First-principles data

Formula; System; Functional; Remark; E_mix (reference: CrBr3 and CrCl3 sheets of the same type) [meV/atom]
CrBr2Cl; sheet; PBEsol; doubtful: the cell and its end members may not have kept one structure; 2.763